Calculated properties

r2SCAN run on hcp Ru(11-20) with one adsorbed Ru atom per cell, cell cross-section parallel to the surface: 80 Å² finished: mean Ru-Ru bond length between added atoms and the substrate = 2.55 Å